Computed values

Formula & Space group & System & Method & Work function [eV] \\
\hline
YFe$_{4}$Ge$_{2}$ & - & (100) surface slab, ~7 Å thick, outermost Ge replaced by Si & DFT-PBEsol & 4.6 \\
Pt$_{2}$Cu$_{3}$ & P4$_{2}$/m & (110) face, 8.2-Å-thick slab & optPBE-vdW & 5.0 \\